dissociation of adsorbed SiHI3 into SiI3* and H* on Si-terminated CoSi2(111) by rev-vdW-DF2 (remark: not checked against measurements) → ΔE_rxn (species adsorbed separately) -1.19 eV
Si(100)-(2×1), with one F on each dimer atom, etch step (*Ge)(*Si)(*SiF)SiF + F2(g) → (*Ge)(*Si)SiF2 + *SiF2 (F2 breaking the Si-Si dimer bond; Ge in place of one of the site's Si neighbours), 1.18 nm² cell by r2SCAN+rVV10 (remark: not checked against measurements) → reaction energy relative to the separated reactants -8.56 eV
the reaction CH2C(CH)O* + O* → CH2C(C)O* + OH* on Ru(0001) by RPBE//rev-vdW-DF2 (remark: not checked against measurements) → ΔE_rxn (species adsorbed separately) 0.45 eV
dissociation of adsorbed SiCl2I into SiCl2* and I* on Si-terminated NiSi2(111) by optB88-vdW//rev-vdW-DF2 (remark: not checked against measurements) → ΔE_rxn (species adsorbed separately) -0.01 eV
bare W(110), reaction HfCp2Cl2 → Hf(C5H5)2Cl* + Cl* (HfCp2Cl2 = dichlorobis(cyclopentadienyl)hafnium), 1.13 nm² cell by RPBE//r2SCAN+rVV10 (remark: not checked against measurements) → reaction energy to the adsorbed products relative to the separated reactants (annealed surface) 0.10 eV
reaction Al(CH3CH(CH2)CH3)3* + Co(tmeda)Cl2* → Al(CH3CH(CH2)CH3)3Cl* + Co(tmeda)Cl* on Al/Co-terminated CoAl(110), tmeda: tetramethylethylenediamine by r2SCAN+rVV10//rev-vdW-DF2 (remark: this method puts whole depositions too far uphill; the energy of spin polarization is rev-vdW-DF2's; the slab's lower magnetic state isn't used) → ΔE_rxn (species adsorbed separately) -0.43 eV
Cu(111) whose terrace holds 1.1 H atoms per nm², etch step *Cu + *H → CuH(g) (the Cu is an adatom, and takes H from the terrace), 0.88 nm² cell by rev-vdW-DF2//r2SCAN+rVV10 (remark: not checked against measurements) → E_rxn to the isolated products 2.32 eV
ligand loss from Al(N(CH3)2)2Cl* to give Al(N(CH3)2)Cl* and N(CH3)2* on aluminum/rhodium-terminated RhAl(110) by rev-vdW-DF2 (remark: this method puts whole depositions too far uphill) → ΔE_rxn (species adsorbed separately) 0.14 eV
H-passivated GaN(0001), except at the reaction site, reaction CH3* + H* → CH4(g) (recombinative desorption) at two neighbouring top atoms (Sc-CH3 and Ga-H), H on three top atoms in four, 1.05 nm² cell by rev-vdW-DF2//r2SCAN+rVV10 (remark: not checked against measurements) → energy of reaction to the separated products 0.57 eV
the reaction N(CH3)2* + N2H4* → HN(CH3)2* + NH2NH* on Mo(110) by rev-vdW-DF2 (remark: not checked against measurements) → ΔE_rxn (species adsorbed separately) -0.50 eV
a-SiO2 slab with 4.1 surface OH per nm², reaction O-[C5H13O2Si]* + Mo(NtBu)2(NMe2)2 → O-Mo(NtBu)2(NMe2)* + [C5H13O2Si]NMe2 (Mo(NtBu)2(NMe2)2 = bis(tert-butylimido)bis(dimethylamido)molybdenum) at a full inhibitor layer of trimethoxy(propyl)silane (bound by Si(nPr)(OMe)3 + H* → SiC5H13O2* + CH4O; 2.8 per nm²), less one molecule per cell,, 1.45 nm² cell by rev-vdW-DF2//r2SCAN+rVV10 (remark: not checked against measurements; one patch of a glass that a learned potential made; the slab has a lower form) → reaction energy with the products still adsorbed, referenced to the separated reactants 1.23 eV
a-TiO2 slab with 4.1 surface OH per nm², reaction C6H6N* + H2O → aniline + OH* at a full inhibitor layer of aniline (bound by aniline + OH* → C6H6N* + H2O; 2.7 per nm²), 1.46 nm² cell by r2SCAN+rVV10 (remark: this method missed its lab check on layers' densities and losses; one patch of a glass that a learned potential made) → reaction energy with the products still adsorbed, referenced to the separated reactants -1.07 eV, ΔE, separated reactants → separated products -0.15 eV, byproduct desorption energy, E_des 0.92 eV